Calculated properties

## As vacancy near the interface of Al2O3 on cation-terminated In0.5Ga0.5As(001), 4.9 Å into the In0.5Ga0.5As from interface 1, the upper cation-terminated (001) face of In0.5Ga0.5As against Al2O3, at a site bonded to 2 Ga + 2 In, Fermi level at the VBM of In0.5Ga0.5As, against grey As
HSE06 results
remark: one site in one model; includes a wider rearrangement of the stack; not converged with the cell's size; not checked against measurements
formation energy, charge state 0: 2.98 eV

## amorphous In-Ga-Zn-O (In:Ga:Zn = 10:1:1), In atom (neighbours O at 2.05, 2.06, 2.11, 2.15 and 2.30 Å; nearest metal In at 3.30 Å; 3.4 Å from the defect) at interstitial H (charge +1; as a hydroxyl; nearest metals Ga at 2.4 Å, In at 2.6 Å, In at 2.8 Å, In at 2.9 Å and Zn at 3.2 Å)
r2SCAN results
remark: not checked against measurements; a learned potential made the glass; includes a lasting rearrangement of the glass; without the cell's charged background, about 0.2 eV higher per unit of positive charge; with the core hole its sign may differ
In 1s BE shift (initial state only) vs. mean In BE of the defect-free film: -0.20 eV
initial-state indium 1s core-electron binding energy minus that of the same atom without the defect: -0.36 eV

## rutile germanium oxide in P42/mnm, tetragonal, Ni_Ge, charge 0, atom: O with 1 Ni at 1.87 Å and 2 Ge at 1.87 to 1.91 Å, 1.9 Å from the defect
PBEsol ΔSCF on r2SCAN geometries results
remark: such values missed their lab check; less sure, as charge may have moved towards the hole
ΔEB(O 1s) relative to the perfect crystal: -0.35 eV

## Nb2N (niobium subnitride) in P-31m, trigonal, Mn_N, most stable of the symmetry-inequivalent sites
PBEsol on r2SCAN geometries results
remark: not checked against measurements
E_sol(Mn) vs. bulk Mn and N2: 6.59 eV

## Bi on W's site in amorphous W2C, mean over sites
r2SCAN results
remark: not checked against measurements; a learned potential made the glass; some hops don't start from their lowest state; some hops differ from the host atom's; only 2 sites gave a value; sites were chosen for an easy hop of the host's atom
binding energy to a neighboring W vacancy (positive = attractive): 0.39 eV
Ea(vacancy hop) − Ea(W self-hop), from barrier difference minus vacancy binding: -1.16 eV

## C on Ga's site with added H near the interface of Si3N4 on the polar faces of GaN, 0.5 Å into the GaN from interface 1, the Ga face, (0001), of GaN against Si3N4
HSE06 results
remark: one site in one model
net spin magnetic moment in charge state 0: 0.00 μB

## CaF2 (calcium difluoride) in Fm-3m, cubic, H_i, M_tot = 0 μ_B at q = +1, M_tot = 1 μ_B at q = 0
HSE06 results
remark: one charge is never the lowest (negative U); one vibration describes it poorly; such barriers missed their lab check, and real ones can be far lower
classical hole trapping barrier from configuration-coordinate potential energy curves, defect charge 0 before capture: 0.04 eV

## bare Mo(110), band of the C-H stretch of CH3 bonded to N (the higher in wavenumber of 2 such; 2 modes per cell) at the reacting site before the step NMe2* → NMe* + CH3* (earlier: NMe2 is adsorbed alone), 1.1 nm² cell
rev-vdW-DF2 results
remark: such values missed their lab check in r2SCAN+rVV10
intensity-weighted band centre (harmonic): 2897 cm^-1

## m-hafnium dioxide, S_O–S_O center, charge +1, spin 1/2, on the O site with 3 Hf at a mean 2.08 Å and the O site with 3 Hf at a mean 2.08 Å, about C1 symmetry, nucleus: S with 3 Hf at 2.42 to 2.60 Å, 1 S at 2.54 Å and 4 O at 2.60 to 2.78 Å, part of the defect and with the most spin
PBEsol on HSE06 geometries results
remark: this charge is never the stable one; the isotropic part lacks core polarization
A_iso(³³S): 21.2 MHz
anisotropic ³³S hyperfine parameter b (A∥ = a + 2b): 47.9 MHz

## La-doped m-Hf0.75Zr0.25O2 (P21/c), 12.5 cat% La, with 3.12% compensating O vacancies, zero pressure, one Hf21Zr7La4O62 SQS
r2SCAN+rVV10 results
remark: not checked against measurements
energy relative to the polar orthorhombic Pca2_1 phase: -2.6 meV per formula unit

## a shorted capacitor of wurtzite Al0.67Sc0.33N (0001) between Ru(0001) electrodes, 8 cation planes thick, ordered alloy with zigzag chains of the rarer cation, hcp Ru strained to fit the film, abrupt single-domain model, with 1 N added for each outermost cation at its top interface, polarized toward the top interface, at the interface that the polarization points toward
r2SCAN+rVV10 results
remark: not checked against measurements
interfacial N–Ru contact density (N in the film, Ru in the electrode): 32.6 per nm²
shortest distance from a film nitrogen atom to an electrode ruthenium atom: 1.93 angstrom
average N–Ru contact length (N in the film, Ru in the electrode): 2.01 angstrom
interfacial Sc–Ru contact density (Sc in the film, Ru in the electrode): 6.0 per nm²
shortest distance from a film scandium atom to an electrode ruthenium atom: 3.35 angstrom
average Sc–Ru contact length (Sc in the film, Ru in the electrode): 3.51 angstrom

## gaseous IrOCl4, name: tetrachlorooxoiridium
binary-encounter-Bethe (BEB) theory on G0W0 levels//ωB97X-D3(BJ) results
remark: not checked against measurements
Maxwellian EII rate coefficient at kT_e = 2 eV: 3.7e-16 m³/s
Maxwellian EII rate coefficient at kT_e = 3 eV: 3.5e-15 m³/s
Maxwellian EII rate coefficient at kT_e = 5 eV: 2.5e-14 m³/s
Maxwellian EII rate coefficient at kT_e = 10 eV: 1.4e-13 m³/s

## wurtzite-type AlN with magnesium substituted on 8.33% and zirconium on 8.33% of the cation sites, ε = +2% (biaxial), (0001) film, Al40Mg4Zr4N48 SQS supercell, collective wurtzite-to-wurtzite inversion via the layered-hexagonal geometry
PBEsol results
remark: the same calculation in r2SCAN+rVV10 missed its lab check; real films switch at far lower fields
forward intrinsic coercive field (maximum-slope estimate from the switching path): 17.7 MV/cm
backward intrinsic coercive field (maximum-slope estimate from the switching path): 17.5 MV/cm

## wurtzite GaN in P63mc, B on Ga's site next to Li on Ga's site, charge -1, spin 1/2, about C1 symmetry
r2SCAN on HSE06 geometries results
net unpaired spin on all boron atoms combined: -0.01 electrons
net unpaired spin on all gallium atoms combined: -0.01 electrons
net unpaired spin on all lithium atoms combined: 0.01 electrons
net unpaired spin on all nitrogen atoms combined: 1.01 electrons

## the reaction Al(N(CH3)2)(Me-amd)* → Al(Me-amd)* + N(CH3)2* on Al-terminated NiAl(100), Me-amd: N,N'-dimethylacetamidinate
optB88-vdW//rev-vdW-DF2 results
remark: this method puts whole depositions too far uphill
energy change of the surface reaction, each species adsorbed on its own: -0.26 eV

## reaction Ti(N(CH3)2)2Cl* → Ti(N(CH3)2)2* + Cl* on Si/Ti-terminated Ti5Si3(0001)
harmonic transition-state theory on rev-vdW-DF2 results
remark: this method missed its lab check on barriers; the program warned about an electronic state
decadic logarithm of the forward rate coefficient in s⁻¹ at 200 °C: 8.2
decadic logarithm of the forward rate coefficient in s⁻¹ at 300 °C: 9.0
decadic logarithm of the forward rate coefficient in s⁻¹ at 400 °C: 9.6
log10 of the backward rate constant in site⁻¹ s⁻¹ at 300 °C and unit coverages: 4.8

## gas-phase ligand-exchange reaction WOF4 + Al(C2H5)3 → WO(C2H5)F3 + Al(C2H5)2F
CCSD(T)//ωB97X-D3(BJ) results
remark: not checked against measurements
H(products) − H(reactants) at 298 K: -84.0 kJ mol⁻¹

## 2H-WSe2 (P63/mmc) containing 2.0×10²¹ cm⁻³ substitutional F_Se defects (6.25% of Se sites), bulk layered host, neutral dopants in periodic supercell geometry, lattice held at undoped r2SCAN+rVV10 values, site sym. m, w/o SOC
TASK on r2SCAN+rVV10 geometries results
remark: not checked against measurements; another form is close in energy, and other methods may prefer it
dopant-induced VB edge shift (host-core reference): -0.034 eV
spectral weight retained by the valence band edge: 94 %
F-projected weight of the valence-band edge: 0.6 %
VBM spin splitting (minority − majority): 0.065 eV
change in CBM energy due to doping, with the host atom cores as reference: 0.046 eV
CBM spectral weight: 72 %

## interstitial H in amorphous In-Ge oxide (In:Ge = 5:1), 155-atom sample no. 5
DD-PBE0 + transition-state theory with r2SCAN prefactors results
remark: a learned potential made the glass; the activation energy is too high, to judge by measurements on In-Ga-Zn oxides
log10 D (cm²/s) at 100 °C, q = +1: -17.9
log10 D (cm²/s) at 200 °C, q = +1: -14.6
log10 D (cm²/s) at 300 °C, q = +1: -12.4
log10 D (cm²/s) at 400 °C, q = +1: -10.9

## alpha-gallia in R-3c, rhombohedral, Ag_i
DD-RSH-CAM results
remark: a lower state may be missing; less sure for a partly filled d or f shell; an unsure finite-size correction; the carriers may be the host's own; a charge may not be stable; the host's gap may be too wide; the guest may have taken a host atom's site; this method missed its lab check
(5+/4+) thermodynamic transition level above the valence band edge: 0.33 eV
(5+/4+) thermodynamic transition level below the conduction band edge: 5.56 eV

## WSi2 (tungsten silicide) in I4/mmm, tetragonal, unsupported 2.95-nm-thick nanosheet with (110) faces, made, 13-atomic-layer film with current flowing along [1-1-1] at 300 K
PBEsol on rescaled r2SCAN geometries results
remark: not checked against measurements
Sharvin conductance per unit width with EF shifted by -0.2 eV: 12.1 G₀/nm
Sharvin conductance per unit width with EF shifted by -0.1 eV: 10.8 G₀/nm
Sharvin conductance per unit width with EF shifted by +0.1 eV: 9.93 G₀/nm
Sharvin conductance per unit width with EF shifted by +0.2 eV: 9.96 G₀/nm

## pristine α-Al2O3(0001), Cl atom (bonded to W; Cl-W 2.27 Å) of intact adsorbed WOCl4, surface coverage 0.73 nm⁻²
r2SCAN on r2SCAN+rVV10 geometries results
remark: partly dissociated, with a bond stretched by over 18%; at best metastable, as a reacted form is lower; a bond of the surface opens
ground-state QTAIM charge of Cl: -0.43 e

## amorphous In-Ga-Zn-O (In:Ga:Zn = 1:1:2), O atom (neighbours Ga at 1.86 Å (which has 4 O), Zn at 1.92 Å (4 O), In at 2.16 Å (6 O); 2.36 Å from the defect) at interstitial H (charge -1; as H on metal; nearest metals Zn at 1.6 Å, Ga at 1.8 Å, Zn at 2.9 Å, Ga at 3.0 Å and Ga at 3.3 Å)
r2SCAN ΔSCF results
remark: not checked against measurements; a learned potential made the glass; usually not the lowest form at this charge; includes a lasting rearrangement of the glass; without the cell's charged background, about 0.2 eV higher per unit of positive charge
O 1s binding energy relative to the average for oxygen in the defect-free film: -1.04 eV

## boron diffusion in the Cu lattice
r2SCAN results
remark: this method missed its lab check
hopping barrier of interstitial B: 0.96 eV